Simulation summary

Formula & Symmetry & System & Theory & Result \\
\hline
Si2CGe & P3m1 & (11-20) surface, 5.2 Å film & DFT-PBEsol & mean nearest-neighbour (NN) spacing 2.058 Å; film thickness t from the outermost nuclear positions 4.707 Å; shortest interatomic distance 1.789 Å \\
ScGa2AlO6 & R3 & cadmium replacing gallium (site 2 of 2), 1 out of 8 & DFT-PBEsol & substitution energy 4.31 eV \\
Sr2GaSbO6 & I4/m & - & PBE0 & calculated smallest valence-to-conduction band gap at the same k-point 3.958 eV \\
antifluorite Mg2Sn (111) surface & - & 7.9 Å thin film & DFT-r2SCAN & ionisation energy 3.58 eV \\